DFT results

When InGaAl2Sb4 [Amm2] is calculated with WC (remark: doubtful: it includes the strain energy of another functional's geometry), the heat of formation is -0.11 eV per atom.

When α-tungsten diphosphide (+3% biaxial (100) strain at constant perpendicular cell length) is calculated with GGA-PBEsol, the softest optical mode frequency at q = 0 (negative if unstable) is 121.5 cm-1.

When TiWSi [I4mm] is calculated with MS0, the computed energy gap is 0.00 eV.

When GaAl2P2Sb [I-4m2] (at a pressure of 2 GPa) is calculated with DD-RSH-CAM, the computed energy gap is 1.55 eV.

We ran optB88-vdW on Sn4TiS4Se6 [P3m1] ((0001) plane strained biaxially by +2.25%) and found that its average volume per atom is 25.2 Å³/atom.

When GaAsSSe3 [P1] (at the lattice parameters of InAsSSe3) is calculated with GGA-PBEsol, the computed minimum vertical band gap is 1.210 eV.

When Ba2HfMnO6 [Fm-3m] is calculated with PET-OMat-S (machine-learned potential) (remark: not the ground state), the average volume per atom is 13.5 Å³/atom.

We ran AK13 on Ba3SiSe2S2O [Cm] and found that its ⟨ε∞⟩ is 3.981 and its static refractive index n(0) averaged over directions is 1.995.